Computed values

Q: What does DFT-PBEsol give for a (001) film of In (about 13 Å thick, with Ti for the outermost In) (remark: doubtful)?
A: The density of states within about 0.2 eV of the Fermi level is 1.272 states/eV per atom.